Q: What does transition-state theory on rev-vdW-DF2//r2SCAN+rVV10 give for the etch step H2O2(g) → H2O (near the surface, with no covalent bond to it) + O (on a further Si and a further H), with the surface's Si-H parted (the first reaction of H2O2 near the Si-Si back bond of (*Si)Si(OH)3; once the site has reacted with 2 H2O) on H/Si(111) at a coverage of one H on every top-layer Si atom (1.15 nm² surface cell) (remark: r2SCAN+rVV10 missed its lab check on barriers; another bond may react more easily)?
A: The log10 of the rate of crossing the barrier in s⁻¹ (from the gas at 1 Torr, per free site, 25 °C) is 2.1, the log10 of the rate of crossing the barrier in s⁻¹ (from the gas at 1 Torr, per free site, 250 °C) is 1.6, the log10 of the rate of crossing the barrier in s⁻¹ (from the gas at 1 Torr, per free site, 600 °C) is 1.5, the log10 of the rate constant of crossing the barrier in s⁻¹ (from the adsorbed state, 25 °C) is 4.5, the log10 of the rate constant of crossing the barrier in s⁻¹ (from the adsorbed state, 250 °C) is 7.7 and the log10 of the rate constant of crossing the barrier in s⁻¹ (from the adsorbed state, 600 °C) is 9.5.